Relaxed structures from a DFT study of an O vacancy near the interface of amorphous Hf0.5Zr0.5O2 on amorphous SiO2

They can include metastable forms and reference structures, such as a clean host or a free molecule. Learned potentials proposed many of the starting structures, and made any amorphous part.

A reaction's end (Hf20O149Si35Zr20), relaxed in r2SCAN:
224
Lattice="11 0 0 0 11 0 0 0 24.4819" pbc="T T T"
O 7.075 3.711 0.107
Hf 8.022 7.358 0.127
Si 7.996 2.365 0.186
Zr 3.31 10.786 0.203
O 0.724 8.762 0.489
O 1.204 3.281 0.565
O 7.013 1.262 0.926
Hf 4.3 7.618 0.899
O 9.317 2.776 1.073
Zr 10.61 4.65 1.15
O 6.225 7.99 1.195
O 1.637 0.264 1.276
O 9.035 8.738 1.369
Hf 10.811 10.391 1.375
O 8.699 5.893 1.527
Zr 7.265 10.092 1.466
O 4.002 0.887 1.866
O 3.411 9.259 1.907
O 9.019 0.15 2.018
Zr 2.239 2.113 2.082
O 0.651 5.89 2.303
O 4.197 3.361 2.525
O 3.441 6.706 2.491
Hf 5.677 1.944 2.724
O 0.191 1.44 2.942
O 5.856 10.798 2.944
O 7.388 3.011 2.99
O 0.226 9.102 2.982
Hf 9.262 1.903 3.12
O 9.816 4.131 3.222
Hf 7.893 4.981 3.225
Hf 1.67 7.632 3.291
O 7.53 9.089 3.288
O 1.579 3.489 3.45
Zr 9.341 8.238 3.384
Zr 3.738 10.452 3.529
Zr 3.996 5.057 3.692
O 5.975 5.492 3.656
O 2.566 1.015 3.944
O 8.202 0.607 4.386
Zr 0.374 4.989 4.386
O 8.368 6.631 4.37
O 10.948 7.113 4.458
O 2.203 5.98 4.641
O 2.752 8.755 4.552
O 5.364 1.688 4.662
Zr 6.72 10.077 4.874
Hf 1.15 1.989 5.022
O 10.032 2.356 5.195
O 9.257 9.086 5.3
O 4.719 10.153 5.25
O 3.896 3.874 5.369
O 7.652 4.394 5.454
O 6.182 8.142 5.508
O 4.486 6.28 5.639
O 0.322 0.161 5.665
Zr 6.545 6.186 5.765
O 1.288 3.877 5.882
Zr 9.242 0.34 6.1
O 10.191 5.311 6.101
Hf 4.163 8.36 6.202
Zr 9.839 7.333 6.277
Hf 4.486 2.193 6.389
O 2.459 1.624 6.64
Zr 9.075 3.623 6.634
Hf 2.778 5.15 6.643
O 7.329 10.635 6.737
O 8.075 6.76 7.139
O 8.43 1.811 7.217
O 0.513 8.02 7.186
Zr 0.913 10.075 7.211
O 2.856 9.704 7.388
O 3.168 7.014 7.508
O 4.912 0.55 7.591
O 5.96 2.885 7.635
O 9.869 10.276 7.778
O 3.472 3.678 7.984
O 5.131 8.715 7.964
O 0.034 3.02 8.1
O 1.29 5.481 8.115
O 5.855 5.751 8.155
Zr 6.803 0.966 8.29
Zr 1.866 2.234 8.561
O 8.809 4.219 8.574
O 0.961 0.418 8.706
Hf 1.7 7.392 8.869
Hf 7.822 6.027 9.037
Hf 4.059 10.318 9.02
Hf 5.146 3.995 9.307
Zr 10.846 4.609 9.331
O 9.804 6.475 9.389
Hf 4.94 7.349 9.42
O 3.37 1.249 9.577
O 8.469 1.117 9.722
O 3.218 8.474 9.72
O 0.468 8.907 9.669
O 6.097 10.43 9.682
Zr 10.147 10.771 9.774
O 6.967 7.583 9.904
O 3.829 5.759 9.989
O 5.998 2.196 10.113
O 6.901 4.622 10.278
O 1.434 3.518 10.381
O 1.133 6.266 10.599
Hf 7.997 2.9 10.662
O 9.095 9.251 10.741
O 9.874 3.651 10.999
Zr 10.486 7.673 11.044
O 4.028 3.613 11.084
Zr 7.087 9.361 11.11
O 10.942 0.882 11.154
O 3.9 10.546 11.345
O 5.133 8.276 11.382
Hf 4.213 1.639 11.466
Hf 2.629 5.041 11.514
Hf 0.324 2.583 11.988
O 9.086 6.635 12.11
O 7.433 10.922 12.242
Si 4.219 9.279 12.294
O 2.427 1.853 12.472
O 7.856 2.464 12.541
O 0.443 7.995 12.724
O 5.452 1.536 12.973
Si 7.022 1.198 13.137
O 1.053 4.322 13.064
O 3.5 5.911 13.063
O 7.347 8.223 13.126
O 3.03 8.69 13.21
O 5.318 9.75 13.431
Si 8.501 7.108 13.514
O 0.356 1.857 13.863
Si 1.892 1.404 13.975
Si 6.2 8.669 14.243
O 2.051 10.841 14.195
Si 0.174 7.661 14.276
O 9.665 4.173 14.37
O 7.775 5.945 14.363
Si 4.319 6.069 14.435
Si 0.267 4.575 14.508
O 5.368 7.323 14.492
O 9.567 7.878 14.479
Si 2.47 9.358 14.597
O 7.414 0.916 14.679
O 5.079 4.655 14.689
O 0.474 6.154 14.725
O 2.804 2.163 15.054
O 1.156 8.602 15.15
Si 8.447 4.783 15.275
O 7.022 9.376 15.439
O 3.637 9.381 15.728
O 3.426 6.33 15.79
O 0.729 3.892 15.899
O 7.232 3.865 15.87
Si 7.574 10.873 15.882
Si 5.615 3.995 16.073
O 4.946 2.566 16.421
O 9.102 10.936 16.428
Si 3.419 2.048 16.543
O 9.205 5.425 16.546
O 0.246 1.471 16.964
O 6.636 0.295 17.118
O 3.301 0.556 17.114
Si 0.856 2.978 17.221
Si 3.741 10.002 17.244
O 5.076 4.953 17.295
Si 4.108 6.265 17.264
O 2.455 2.926 17.516
Si 9.931 0.728 17.579
O 5.137 7.494 17.564
Si 8.886 5.808 18.072
O 7.544 6.668 18.121
O 2.665 9.167 18.128
Si 5.831 10.395 18.198
O 9.053 1.912 18.293
O 2.99 6.489 18.42
O 0.082 3.536 18.547
O 10.116 6.678 18.62
O 6.75 9.116 18.64
Si 6.347 7.559 18.652
O 10.321 10.68 18.754
O 8.649 4.463 18.932
Si 9.604 3.184 19.151
Si 2.619 7.915 19.152
O 5.735 0.296 19.545
O 1.164 7.788 19.773
Si 10.646 7.333 19.987
O 5.911 7.056 20.136
Si 9.771 10.271 20.225
O 3.659 8.308 20.344
O 9.801 8.663 20.373
O 8.252 10.771 20.427
Si 6.836 0.491 20.707
O 9.563 2.858 20.752
O 7.073 2.068 20.904
O 10.503 6.223 21.168
Si 4.751 7.474 21.2
O 10.717 10.976 21.336
Si 8.253 2.814 21.716
O 3.971 6.19 21.785
O 7.728 4.292 22.097
O 6.206 10.892 22.066
O 5.415 8.398 22.373
O 0.944 1.9 22.706
Si 10.665 6.596 22.744
O 1.035 7.521 22.699
Si 0.349 0.373 22.758
O 2.556 4.12 22.878
O 5.166 4.169 22.885
Si 3.854 5.118 23.005
O 1.653 10.31 23.006
O 8.477 2.027 23.136
Si 6.11 9.679 23.097
O 9.407 7.439 23.239
Si 6.667 4.609 23.287
Si 1.94 2.813 23.617
Si 1.552 8.72 23.618
O 6.765 6.149 23.664
O 10.779 5.349 23.788
O 7.501 9.33 23.852
O 10.409 0.106 24.014
O 3.145 8.656 23.955
O 3.085 1.809 24.186
O 3.872 5.949 24.383
O 5.263 10.215 24.397

A reaction's end (H2Hf20O149Si35Zr20), relaxed in HSE06:
226
Lattice="11 0 0 0 11 0 0 0 24.4819" pbc="T T T"
O 7.05 3.706 0.114
Hf 8.014 7.367 0.138
Si 7.979 2.371 0.193
Zr 3.315 10.8 0.211
O 0.719 8.794 0.507
O 1.187 3.281 0.573
O 7.004 1.268 0.938
Hf 4.297 7.632 0.899
O 9.297 2.789 1.076
Zr 10.595 4.656 1.146
O 6.218 8.014 1.202
O 1.656 0.265 1.289
O 9.001 8.736 1.394
Hf 10.817 10.428 1.4
O 8.702 5.881 1.522
Zr 7.255 10.096 1.48
O 3.993 0.911 1.876
O 3.445 9.291 1.895
O 8.998 0.15 2.014
Zr 2.223 2.109 2.084
O 0.651 5.866 2.302
O 3.436 6.72 2.49
O 4.18 3.389 2.553
Hf 5.657 1.961 2.731
O 0.161 1.388 2.913
O 5.845 10.815 2.947
O 7.377 3.02 2.996
O 0.207 9.099 2.983
Hf 9.247 1.899 3.115
O 9.809 4.13 3.22
Hf 7.898 4.981 3.224
Hf 1.651 7.624 3.288
O 7.525 9.127 3.31
O 1.521 3.447 3.447
Zr 9.328 8.269 3.401
Zr 3.728 10.464 3.52
Zr 4.016 5.089 3.702
O 5.984 5.519 3.654
O 2.544 1.014 3.936
O 8.2 0.61 4.394
Zr 0.379 4.977 4.364
O 8.354 6.657 4.358
O 10.936 7.101 4.436
O 2.752 8.76 4.519
O 2.202 5.972 4.625
O 5.348 1.694 4.665
Zr 6.697 10.109 4.873
Hf 1.142 1.982 5.03
O 10.023 2.353 5.188
O 4.7 10.158 5.232
O 9.28 9.079 5.313
O 3.897 3.894 5.365
O 7.647 4.422 5.446
O 6.176 8.174 5.508
O 4.5 6.295 5.627
O 0.308 0.171 5.696
Zr 6.557 6.232 5.731
O 1.284 3.883 5.866
Zr 9.229 0.358 6.107
O 10.186 5.302 6.058
Hf 4.147 8.371 6.191
Zr 9.842 7.316 6.251
Hf 4.476 2.211 6.392
O 2.454 1.644 6.645
Zr 9.064 3.638 6.606
Hf 2.765 5.151 6.633
O 7.327 10.66 6.724
O 8.082 6.759 7.121
O 8.417 1.835 7.204
O 0.481 8.031 7.181
Zr 0.881 10.078 7.233
O 2.826 9.706 7.385
O 3.14 7.02 7.473
O 4.911 0.561 7.586
O 5.952 2.887 7.639
O 9.858 10.319 7.788
O 3.467 3.684 7.98
O 5.108 8.717 7.955
O 0.058 3.026 8.111
O 1.277 5.493 8.105
O 5.852 5.765 8.175
Zr 6.795 0.976 8.283
O 8.839 4.252 8.525
Zr 1.866 2.233 8.563
O 0.96 0.424 8.715
Hf 1.694 7.403 8.853
Hf 7.825 6.027 9.023
Hf 4.054 10.322 9.006
Hf 5.15 4.003 9.303
Zr 10.85 4.614 9.323
O 9.803 6.471 9.405
Hf 4.945 7.359 9.42
O 3.367 1.254 9.577
O 8.458 1.113 9.706
O 3.218 8.475 9.709
O 0.457 8.912 9.653
O 6.101 10.43 9.656
Zr 10.145 10.784 9.777
O 6.969 7.588 9.895
O 3.837 5.769 9.991
O 5.997 2.198 10.108
O 6.925 4.606 10.254
O 1.431 3.534 10.382
O 1.133 6.278 10.582
Hf 7.997 2.881 10.667
O 9.101 9.264 10.731
O 9.87 3.647 10.973
Zr 10.48 7.68 11.03
O 4.026 3.621 11.072
Zr 7.093 9.367 11.078
O 10.915 0.9 11.15
O 3.91 10.559 11.339
O 5.144 8.308 11.375
Hf 4.212 1.649 11.463
Hf 2.631 5.056 11.503
Hf 0.323 2.596 11.985
O 9.081 6.661 12.097
O 7.4 10.913 12.222
Si 4.227 9.299 12.293
O 2.422 1.866 12.473
O 7.865 2.44 12.538
O 0.44 7.978 12.704
O 5.454 1.547 12.968
Si 7.016 1.186 13.131
O 1.029 4.332 13.068
O 3.496 5.913 13.061
O 7.339 8.236 13.108
O 3.029 8.711 13.198
O 5.306 9.759 13.449
Si 8.498 7.128 13.5
O 0.351 1.867 13.855
Si 1.883 1.413 13.972
Si 6.2 8.674 14.232
O 2.036 10.85 14.181
O 7.779 5.965 14.35
Si 0.167 7.666 14.257
O 9.649 4.186 14.387
Si 4.315 6.079 14.43
Si 0.25 4.585 14.512
O 5.367 7.329 14.477
O 9.565 7.899 14.454
Si 2.46 9.372 14.584
O 7.423 0.894 14.664
O 5.069 4.666 14.689
O 0.454 6.163 14.725
O 2.791 2.159 15.059
O 1.147 8.61 15.123
Si 8.433 4.809 15.279
O 7.031 9.367 15.428
O 3.607 9.402 15.731
O 3.431 6.347 15.785
O 0.713 3.904 15.902
O 7.217 3.892 15.868
Si 7.572 10.863 15.875
Si 5.602 4.011 16.072
O 4.927 2.586 16.422
O 9.091 10.939 16.444
Si 3.405 2.058 16.547
O 9.179 5.459 16.551
O 0.226 1.485 16.962
O 6.616 0.285 17.094
O 3.297 0.571 17.128
Si 0.838 2.986 17.221
Si 3.724 10.015 17.246
O 5.066 4.968 17.291
Si 4.103 6.279 17.261
O 2.434 2.932 17.514
Si 9.921 0.737 17.586
O 5.131 7.501 17.575
Si 8.873 5.822 18.082
O 7.534 6.678 18.148
O 2.66 9.179 18.138
Si 5.821 10.401 18.189
O 9.046 1.918 18.302
O 2.982 6.502 18.409
O 0.07 3.537 18.552
O 10.101 6.685 18.639
O 6.735 9.125 18.641
Si 6.335 7.57 18.664
O 10.328 10.701 18.764
O 8.643 4.468 18.925
Si 9.592 3.191 19.155
Si 2.615 7.921 19.151
O 5.747 0.31 19.529
O 1.162 7.785 19.769
H 3.716 3.198 19.936
Si 10.645 7.344 19.996
O 5.902 7.076 20.148
Si 9.781 10.287 20.233
H 4.378 3.096 20.264
O 3.647 8.306 20.348
O 9.815 8.682 20.376
O 8.261 10.783 20.423
Si 6.84 0.489 20.698
O 9.54 2.875 20.756
O 7.062 2.064 20.917
O 10.506 6.245 21.186
Si 4.739 7.48 21.208
O 10.718 10.987 21.352
Si 8.235 2.821 21.725
O 3.963 6.193 21.786
O 6.209 10.869 22.041
O 7.703 4.293 22.106
O 5.398 8.397 22.388
O 0.952 1.912 22.705
O 1.019 7.552 22.722
Si 0.355 0.39 22.769
Si 10.659 6.618 22.76
O 2.548 4.131 22.899
O 5.151 4.179 22.897
Si 3.844 5.129 23.01
O 1.657 10.328 23.02
O 8.461 2.039 23.145
Si 6.104 9.681 23.095
O 9.393 7.447 23.248
Si 6.65 4.612 23.301
Si 1.934 2.823 23.63
Si 1.542 8.747 23.637
O 6.757 6.145 23.69
O 10.777 5.374 23.805
O 7.485 9.335 23.866
O 10.426 0.132 24.031
O 3.133 8.678 23.973
O 3.071 1.82 24.211
O 3.864 5.969 24.379
O 5.252 10.242 24.376

A reaction's end (H2Hf20O149Si35Zr20), relaxed in HSE06:
226
Lattice="11 0 0 0 11 0 0 0 24.4819" pbc="T T T"
O 7.035 3.703 0.064
Hf 7.941 7.381 0.137
Si 7.981 2.382 0.163
Zr 3.25 10.778 0.236
O 0.683 8.717 0.444
O 1.141 3.309 0.576
O 7.013 1.27 0.913
Hf 4.247 7.604 0.896
O 9.282 2.807 1.071
Zr 10.566 4.678 1.161
O 6.155 8.053 1.183
O 1.534 0.27 1.287
Hf 10.753 10.318 1.277
O 8.975 8.765 1.368
O 8.645 5.912 1.537
Zr 7.26 10.134 1.467
O 3.943 0.895 1.889
O 3.409 9.298 1.884
O 9.033 0.174 1.993
Zr 2.178 2.111 2.091
O 0.62 5.895 2.316
O 4.192 3.388 2.534
O 3.399 6.71 2.492
Hf 5.645 1.966 2.721
O 0.184 9.081 2.939
O 5.842 10.826 2.925
O 0.194 1.558 3.013
O 7.368 3.018 2.993
Hf 9.255 1.923 3.115
O 9.796 4.153 3.226
Hf 7.865 4.99 3.234
Hf 1.639 7.635 3.307
O 7.525 9.148 3.294
Zr 9.312 8.267 3.404
O 1.619 3.536 3.457
Zr 3.714 10.474 3.53
Zr 3.972 5.061 3.699
O 5.95 5.511 3.656
O 2.537 1.02 3.953
O 8.217 0.618 4.388
Zr 0.373 5 4.374
O 8.332 6.664 4.36
O 10.925 7.12 4.457
O 2.742 8.784 4.528
O 5.341 1.699 4.657
O 2.191 6.001 4.653
Zr 6.704 10.124 4.87
Hf 1.133 2.017 5.032
O 10.007 2.388 5.228
O 4.707 10.171 5.232
O 9.268 9.082 5.309
O 3.899 3.904 5.38
O 7.628 4.431 5.455
O 6.18 8.19 5.512
O 4.494 6.314 5.64
O 0.304 0.201 5.697
Zr 6.543 6.243 5.741
O 1.277 3.904 5.876
Zr 9.227 0.389 6.12
O 10.177 5.319 6.074
Hf 4.155 8.388 6.206
Zr 9.843 7.336 6.272
Hf 4.477 2.213 6.396
Zr 9.046 3.664 6.618
Hf 2.771 5.167 6.646
O 2.46 1.655 6.66
O 7.326 10.682 6.72
O 8.08 6.764 7.13
O 8.413 1.855 7.226
O 0.492 8.059 7.18
Zr 0.894 10.107 7.228
O 2.836 9.713 7.405
O 3.157 7.034 7.49
O 4.91 0.571 7.604
O 5.954 2.894 7.642
O 9.873 10.342 7.793
O 3.476 3.691 7.996
O 5.119 8.725 7.969
O 0.093 3.036 8.149
O 1.291 5.515 8.104
O 5.868 5.777 8.188
Zr 6.794 0.993 8.3
Zr 1.896 2.241 8.59
O 8.853 4.248 8.566
O 0.983 0.431 8.726
Hf 1.707 7.425 8.852
Hf 7.843 6.042 9.037
Hf 4.06 10.332 9.033
Hf 5.168 4.013 9.316
Zr 10.884 4.63 9.341
O 9.836 6.497 9.367
Hf 4.958 7.375 9.445
O 3.385 1.248 9.63
O 8.482 1.119 9.712
O 3.235 8.488 9.731
O 0.477 8.933 9.658
O 6.102 10.444 9.673
Zr 10.171 10.807 9.788
O 6.98 7.603 9.905
O 3.866 5.772 9.998
O 6.032 2.212 10.111
O 6.939 4.626 10.267
O 1.472 3.547 10.406
Hf 8.046 2.912 10.64
O 1.158 6.287 10.578
O 9.124 9.28 10.733
O 9.918 3.669 10.996
Zr 10.501 7.691 11.014
O 4.056 3.625 11.092
Zr 7.112 9.375 11.079
O 10.951 0.921 11.166
O 5.164 8.335 11.421
O 3.941 10.572 11.435
Hf 4.255 1.655 11.511
Hf 2.674 5.072 11.522
Hf 0.369 2.612 12.01
O 9.077 6.636 12.013
O 7.419 10.903 12.24
Si 4.269 9.31 12.385
O 2.48 1.884 12.537
O 7.929 2.444 12.506
O 0.455 7.937 12.7
O 5.524 1.571 13.002
O 3.613 5.943 13.034
Si 7.088 1.204 13.131
O 1.091 4.348 13.088
O 7.358 8.205 13.082
O 3.082 8.696 13.298
Si 8.494 7.059 13.429
O 5.347 9.758 13.552
O 0.401 1.912 13.896
Si 1.915 1.399 14.019
O 1.992 10.821 14.15
O 7.79 5.858 14.236
Si 0.154 7.629 14.248
Si 6.307 8.687 14.273
O 9.71 4.145 14.425
Si 4.4 6.09 14.428
O 9.546 7.815 14.409
Si 0.307 4.567 14.541
O 7.576 0.928 14.646
O 5.471 7.338 14.566
Si 2.41 9.365 14.633
O 5.098 4.641 14.695
O 0.479 6.148 14.748
O 1.078 8.61 15.123
O 2.847 2.026 15.159
Si 8.447 4.775 15.248
O 7.25 9.416 15.38
O 3.449 6.341 15.736
Si 7.974 10.865 15.771
O 0.808 3.917 15.932
O 7.238 3.865 15.865
O 3.435 9.434 15.889
Si 5.619 3.966 16.078
O 9.561 10.969 16.137
O 5.002 2.506 16.452
O 9.134 5.514 16.504
Si 3.47 1.999 16.648
H 5.343 10.457 16.838
O 0.492 1.492 17.025
O 7.422 0.295 17.22
Si 4.086 6.25 17.225
Si 0.982 3.035 17.27
O 5.037 4.926 17.274
O 3.287 0.563 17.364
Si 3.361 9.948 17.437
Si 10.141 0.711 17.483
O 5.096 7.482 17.529
O 2.579 3.012 17.553
Si 6.248 10.507 17.979
Si 8.801 5.776 18.05
O 2.172 9.079 18.142
O 9.262 1.888 18.209
O 7.417 6.546 18.17
O 2.94 6.465 18.344
O 6.808 9.079 18.511
H 4.367 9.645 18.451
O 0.175 3.585 18.578
O 9.973 6.682 18.648
Si 6.289 7.564 18.617
O 10.393 10.615 18.654
O 8.667 4.378 18.834
Si 9.686 3.165 19.11
Si 2.452 7.816 19.136
O 5.91 0.356 19.314
O 1.104 7.456 19.868
Si 10.537 7.264 20.024
O 5.828 7.159 20.116
Si 9.848 10.283 20.143
O 3.513 8.278 20.289
O 8.34 10.809 20.328
O 9.855 8.689 20.367
Si 6.903 0.487 20.583
O 9.568 2.862 20.714
O 7.092 2.051 20.882
O 10.797 0.008 21.242
O 10.291 6.21 21.232
Si 4.641 7.508 21.163
Si 8.26 2.82 21.683
O 3.912 6.197 21.76
O 6.226 10.796 21.863
O 7.705 4.287 22.059
O 5.298 8.416 22.352
Si 0.355 0.365 22.705
O 0.94 1.893 22.716
O 0.962 7.52 22.663
O 5.142 4.186 22.832
Si 10.571 6.628 22.774
O 2.535 4.111 22.894
Si 3.827 5.122 22.979
Si 6.038 9.709 23.014
O 1.646 10.295 22.995
O 8.483 2.055 23.119
Si 6.643 4.607 23.246
O 9.357 7.512 23.294
Si 1.899 2.824 23.647
O 6.75 6.14 23.647
Si 1.52 8.7 23.58
O 10.706 5.394 23.823
O 10.374 0.051 23.917
O 7.388 9.357 23.852
O 3.093 8.631 23.971
O 5.149 10.361 24.213
O 3.013 1.828 24.277
O 3.864 5.942 24.361

A reaction's end (Hf20O149Si35Zr20), relaxed in HSE06:
224
Lattice="11 0 0 0 11 0 0 0 24.4819" pbc="T T T"
O 7.052 3.696 0.114
Hf 8.018 7.357 0.139
Si 7.983 2.362 0.194
Zr 3.321 10.79 0.211
O 0.724 8.784 0.507
O 1.194 3.271 0.573
O 7.01 1.258 0.94
Hf 4.302 7.622 0.898
O 9.302 2.781 1.076
Zr 10.601 4.647 1.147
O 6.223 8.005 1.203
O 1.661 0.256 1.288
O 9.007 8.726 1.394
Hf 10.822 10.418 1.4
O 8.708 5.871 1.522
Zr 7.261 10.086 1.48
O 3.998 0.901 1.876
O 3.449 9.28 1.895
O 9.004 0.141 2.015
Zr 2.228 2.099 2.085
O 0.657 5.856 2.302
O 3.444 6.71 2.489
O 4.187 3.38 2.553
Hf 5.664 1.952 2.73
O 0.167 1.38 2.913
O 5.85 10.805 2.947
O 7.383 3.01 2.997
O 0.214 9.09 2.982
Hf 9.253 1.89 3.115
O 9.816 4.12 3.22
Hf 7.905 4.972 3.225
Hf 1.658 7.615 3.287
O 7.532 9.118 3.311
O 1.528 3.438 3.448
Zr 9.335 8.261 3.401
Zr 3.734 10.454 3.521
Zr 4.024 5.08 3.702
O 5.991 5.511 3.655
O 2.55 1.004 3.937
O 8.206 0.6 4.394
Zr 0.386 4.968 4.364
O 8.362 6.648 4.358
O 10.943 7.092 4.435
O 2.758 8.75 4.52
O 2.21 5.963 4.624
O 5.355 1.684 4.665
Zr 6.703 10.101 4.873
Hf 1.148 1.973 5.03
O 10.03 2.344 5.189
O 4.706 10.149 5.233
O 9.288 9.071 5.314
O 3.904 3.885 5.365
O 7.654 4.413 5.447
O 6.182 8.165 5.508
O 4.507 6.286 5.627
O 0.315 0.162 5.696
Zr 6.564 6.223 5.731
O 1.291 3.874 5.866
Zr 9.236 0.348 6.107
O 10.193 5.293 6.058
Hf 4.153 8.362 6.191
Zr 9.85 7.307 6.251
Hf 4.484 2.202 6.392
O 2.461 1.635 6.646
Zr 9.071 3.628 6.606
Hf 2.772 5.142 6.633
O 7.333 10.651 6.724
O 8.09 6.752 7.121
O 8.425 1.825 7.205
O 0.489 8.022 7.181
Zr 0.888 10.069 7.233
O 2.833 9.696 7.385
O 3.148 7.011 7.473
O 4.918 0.552 7.586
O 5.959 2.878 7.639
O 9.865 10.311 7.79
O 3.474 3.675 7.98
O 5.115 8.708 7.955
O 0.066 3.017 8.112
O 1.285 5.484 8.105
O 5.859 5.756 8.175
Zr 6.803 0.967 8.283
O 8.847 4.244 8.525
Zr 1.874 2.224 8.563
O 0.967 0.415 8.715
Hf 1.701 7.394 8.853
Hf 7.832 6.018 9.022
Hf 4.062 10.313 9.006
Hf 5.158 3.994 9.302
Zr 10.857 4.605 9.324
O 9.811 6.462 9.406
Hf 4.952 7.351 9.421
O 3.374 1.245 9.577
O 8.466 1.104 9.707
O 3.226 8.466 9.709
O 0.464 8.903 9.653
O 6.109 10.421 9.656
Zr 10.153 10.776 9.778
O 6.976 7.579 9.895
O 3.846 5.76 9.992
O 6.005 2.189 10.108
O 6.933 4.597 10.254
O 1.439 3.525 10.384
O 1.142 6.269 10.582
Hf 8.004 2.872 10.668
O 9.109 9.256 10.733
O 9.878 3.638 10.974
Zr 10.488 7.671 11.031
O 4.034 3.612 11.072
Zr 7.101 9.358 11.078
O 10.923 0.892 11.152
O 3.918 10.551 11.34
O 5.152 8.299 11.376
Hf 4.22 1.641 11.463
Hf 2.639 5.048 11.504
Hf 0.332 2.587 11.988
O 9.086 6.653 12.095
O 7.406 10.903 12.224
Si 4.234 9.29 12.295
O 2.431 1.859 12.475
O 7.872 2.431 12.539
O 0.449 7.963 12.705
O 5.46 1.538 12.968
Si 7.022 1.177 13.132
O 1.035 4.322 13.072
O 3.505 5.903 13.064
O 7.346 8.227 13.11
O 3.036 8.703 13.198
Si 8.504 7.118 13.499
O 5.312 9.75 13.451
O 0.361 1.857 13.858
Si 1.894 1.407 13.975
Si 6.208 8.665 14.235
O 2.054 10.845 14.186
O 7.786 5.953 14.348
Si 0.175 7.655 14.258
O 9.658 4.177 14.394
Si 4.323 6.07 14.433
Si 0.259 4.576 14.518
O 5.375 7.32 14.48
O 9.573 7.888 14.454
Si 2.469 9.364 14.585
O 7.427 0.887 14.666
O 5.078 4.657 14.694
O 0.464 6.154 14.731
O 2.8 2.157 15.061
O 1.153 8.604 15.122
Si 8.441 4.803 15.282
O 7.038 9.359 15.431
O 3.615 9.388 15.734
O 3.438 6.338 15.789
O 0.723 3.894 15.908
O 7.225 3.886 15.874
Si 7.58 10.855 15.877
Si 5.61 4.003 16.078
O 4.936 2.578 16.428
O 9.099 10.934 16.444
Si 3.414 2.051 16.549
O 9.184 5.457 16.552
O 0.236 1.476 16.968
O 6.625 0.276 17.098
O 3.305 0.561 17.123
Si 0.849 2.977 17.228
Si 3.732 10.006 17.247
O 5.071 4.959 17.297
Si 4.11 6.272 17.265
O 2.445 2.922 17.52
Si 9.928 0.729 17.588
O 5.139 7.493 17.577
Si 8.881 5.816 18.085
O 2.667 9.174 18.143
O 7.542 6.672 18.157
Si 5.827 10.393 18.192
O 9.054 1.911 18.304
O 2.989 6.497 18.413
O 0.079 3.529 18.558
O 10.109 6.679 18.641
O 6.739 9.118 18.648
Si 6.341 7.563 18.669
O 10.33 10.69 18.765
O 8.652 4.461 18.925
Si 9.6 3.183 19.158
Si 2.621 7.916 19.155
O 5.749 0.306 19.531
O 1.167 7.781 19.772
Si 10.651 7.337 19.999
O 5.906 7.066 20.152
Si 9.783 10.278 20.234
O 3.653 8.301 20.352
O 9.818 8.673 20.38
O 8.263 10.774 20.425
Si 6.843 0.483 20.7
O 9.546 2.867 20.758
O 7.067 2.057 20.919
O 10.512 6.236 21.186
Si 4.743 7.471 21.211
O 10.722 10.979 21.352
Si 8.241 2.813 21.726
O 3.966 6.183 21.785
O 6.212 10.86 22.043
O 7.711 4.285 22.109
O 5.404 8.386 22.392
O 0.957 1.902 22.705
O 1.024 7.542 22.722
Si 0.36 0.38 22.768
Si 10.665 6.607 22.76
O 2.555 4.118 22.895
O 5.156 4.17 22.893
Si 3.849 5.12 23.01
O 1.661 10.319 23.019
O 8.467 2.03 23.146
Si 6.109 9.672 23.097
O 9.398 7.436 23.249
Si 6.654 4.603 23.301
Si 1.94 2.812 23.629
Si 1.547 8.738 23.637
O 6.761 6.136 23.692
O 10.783 5.364 23.805
O 7.491 9.326 23.866
O 10.431 0.122 24.031
O 3.137 8.669 23.973
O 3.077 1.809 24.208
O 3.868 5.959 24.379
O 5.258 10.232 24.378
